First-principles data

With r2SCAN, we obtain for B in an interstitial position (B_i) in nickel silicide (Ni3Si) [Pm-3m, cubic] (most stable site, B next to 6 Ni) a shortest B-Ni interatomic distance of 1.84 Å and a distance between the B atom and the closest Ni site of the perfect lattice of 1.73 Å.